{"compound": "InP (indium phosphide)", "space_group": "P-6m2", "method": "PBEsol", "average DOS within approximately ±0.2 eV of the Fermi level [states/eV per atom]": 0.487, "mean carrier speed at the Fermi energy [10⁵ m/s]": 8.437, "energy relative to zinc blende [meV atom⁻¹]": 354.5}
{"compound": "TiC (titanium carbide)", "space_group": "P63/mmc", "method": "r2SCAN+rVV10", "average DOS within approximately ±0.2 eV of the Fermi level [states/eV per atom]": 0.106}
{"compound": "PbSn2La", "space_group": "P4/mmm", "method": "PBEsol", "average DOS within approximately ±0.2 eV of the Fermi level [states/eV per atom]": 0.649}
{"compound": "SnCoCu2", "space_group": "Fm-3m", "system": "under 8 GPa", "method": "PBEsol", "average DOS within approximately ±0.2 eV of the Fermi level [states/eV per atom]": 0.740, "mean carrier speed at the Fermi energy [10⁵ m/s]": 4.300, "spin polarization near the Fermi level [%]": -26.95, "maximum local spin moment [μ_B]": 0.471}
{"compound": "Al4C2Sn", "space_group": "R3m", "method": "PBE", "average DOS within approximately ±0.2 eV of the Fermi level [states/eV per atom]": 0.235}
{"compound": "In3PSb2", "space_group": "I4/mmm", "system": "under 1 GPa", "method": "r2SCAN", "average DOS within approximately ±0.2 eV of the Fermi level [states/eV per atom]": 0.538}
{"compound": "SnSi3C2Ge2", "space_group": "Pmm2", "method": "PBEsol", "average DOS within approximately ±0.2 eV of the Fermi level [states/eV per atom]": 0.228}
{"compound": "Co6MoTa", "space_group": "P-6m2", "system": "under 2.5 GPa", "method": "PBEsol", "average DOS within approximately ±0.2 eV of the Fermi level [states/eV per atom]": 0.966}
{"compound": "NiRuPt2Si4", "space_group": "Pm", "system": "under 12 GPa", "method": "r2SCAN", "average DOS within approximately ±0.2 eV of the Fermi level [states/eV per atom]": 0.302}
{"compound": "W2Nb4C3", "space_group": "C2/m", "method": "PBE", "average DOS within approximately ±0.2 eV of the Fermi level [states/eV per atom]": 0.421}
{"compound": "FeB-type titanium monosilicide", "method": "LDA", "average DOS within approximately ±0.2 eV of the Fermi level [states/eV per atom]": 0.320}
{"compound": "NbWSi4", "space_group": "C2/m", "system": "-2% biaxial strain in the (001) plane", "method": "r2SCAN", "average DOS within approximately ±0.2 eV of the Fermi level [states/eV per atom]": 0.253, "strain energy per atom [meV atom⁻¹]": 16.41, "mean in-plane stress (negative in compression) [GPa]": -9.434}
{"compound": "In", "space_group": "I4/mmm", "method": "r2SCAN", "average DOS within approximately ±0.2 eV of the Fermi level [states/eV per atom]": 0.424, "mean carrier speed at the Fermi energy [10⁵ m/s]": 15.77}
{"compound": "PbBi", "space_group": "P4/mmm", "method": "PW91", "average DOS within approximately ±0.2 eV of the Fermi level [states/eV per atom]": 0.537}
{"compound": "NiBe", "space_group": "Pm-3m", "method": "PBE", "average DOS within approximately ±0.2 eV of the Fermi level [states/eV per atom]": 0.483, "mean carrier speed at the Fermi energy [10⁵ m/s]": 4.175, "Voigt–Reuss–Hill shear modulus [GPa]": 91.83, "Young's modulus (Voigt–Reuss–Hill average) [GPa]": 235.9, "C11 [GPa]": 249.5, "C12 [GPa]": 148.4, "experiment": "Young's modulus = 186 GPa (B2)"}
{"compound": "NbYCS", "space_group": "R3m", "method": "optB88-vdW", "average DOS within approximately ±0.2 eV of the Fermi level [states/eV per atom]": 0.277, "mean carrier speed at the Fermi energy [10⁵ m/s]": 3.108}